| formula | case | method | remark | result |
|---|---|---|---|---|
| sapphire (Al₂O₃) | C–Y complex (C_Al–Y_Al), in its lowest form at each charge | HSE | the supercell may bias an open shell's anisotropy; not checked against measurements | thermodynamic transition level ε(0/-1) relative to the valence band maximum at a hydrostatic volumetric strain of -1.5% 4.930 eV; thermodynamic transition level ε(0/-1) relative to the valence band maximum at a hydrostatic volumetric strain of +1.5% 4.851 eV; defect level E(0/-1) − Ev, (001) biaxial strain of -2% 4.987 eV; thermodynamic transition level (0/-1) relative to the valence band maximum, uniaxial stress along [100] giving -1% strain, energetically preferred orientation 4.892 eV; thermodynamic transition level (0/-1) relative to the valence band maximum, uniaxial stress along [100] giving +1% strain, energetically preferred orientation 4.825 eV |
| the reaction Co(Me-amd)2(g) + 5/4 SiH4(g) → Co(s) + 5/4 [CH3][N]1[SiH]2[N]([CH3])[C]12[CH3](g) + 3/2 CH2NH(g) + 3/2 CH4(g) | Me-amd: N,N'-dimethylacetamidinate | ωB97M-V with measured sublimation enthalpies | this method missed its lab check | 298 K reaction enthalpy -0.25 eV |
| bixbyite In₂O₃ | W–vacancy complex (W_In–V_In), charge +1, spin 1/2, on the In site with 6 O at a mean 2.18 Å and the In site with 6 O at a mean 2.19 Å, about C1 symmetry, nucleus: W with 6 O at 1.78 to 2.15 Å, part of the defect, 5.44 Å from the atom with the most spin | HSE | transition-metal guests' couplings missed their lab check; this charge is never the stable one; the PAW potential made test molecules' isotropic parts too large; the isotropic part lacks core polarization; in a test radical the isotropic part was over 25% off the all-electron value | ¹⁸³W hyperfine tensor principal value of smallest magnitude 0.03 MHz; principal ¹⁸³W hyperfine coupling constant (second largest in magnitude) -0.03 MHz; tungsten-183 hyperfine interaction tensor eigenvalue of greatest magnitude -0.03 MHz |
| cleavage of N₂H₄* into NH₂NH* and H* on the (0001) face of ruthenium predosed with 1.3 chd per square nanometre | 1.59 nm² cell, chd: 1,3-cyclohexadiene | rev-vdW-DF2 | this method missed its lab check on clean surfaces' barriers; the search may have missed a lower arrangement of the layer | activation barrier relative to the adsorbed reactant 0.77 eV; reverse activation energy relative to the separately adsorbed products 1.61 eV |